How well do first-principles methods describe spinel Ni2GeO4?

### Bulk modulus
| source | value | notes |
|---|---|---|
| HSE06 | 206.9 GPa | calculated |
| PBEsol | 206.5 GPa | calculated |
| r2SCAN+U+rVV10 | 213 GPa | calculated |
| r2SCAN | 210 GPa | calculated |
| r2SCAN+U | 208 GPa | calculated |
| measured | 203 GPa | - |

### Curie-Weiss temperature
| source | value | notes |
|---|---|---|
| r2SCAN+U | 7.2 K | calculated |
| measured | -6 K | cubic |

### Transverse speed of sound
| source | value | notes |
|---|---|---|
| r2SCAN+U | 3.89 km/s | calculated |
| PBEsol | 3.501 km/s | calculated |
| HSE06 | 3.909 km/s | calculated |
| r2SCAN | 3.829 km/s | calculated |
| r2SCAN+U, from the elastic constants | 3.89 km/s | calculated |
| measured | 3.93 km/s | spinel, polycrystal |

### Lattice constant a
| source | value | notes |
|---|---|---|
| PBEsol | 8.2 Å | calculated |
| HSE06 | 8.23 Å | calculated |
| PBE+U | 8.313 Å | calculated |
| r2SCAN | 8.222 Å | calculated |
| PBE | 8.315 Å | calculated |
| measured | 8.216 Å | spinel |
| measured | 8.221 Å | spinel |

### Longitudinal speed of sound
| source | value | notes |
|---|---|---|
| r2SCAN+U | 7.39 km/s | calculated |
| HSE06 | 7.386 km/s | calculated |
| r2SCAN+U, from the elastic constants | 7.39 km/s | calculated |
| r2SCAN | 7.366 km/s | calculated |
| PBEsol | 7.077 km/s | calculated |
| measured | 7.14 km/s | spinel, polycrystal |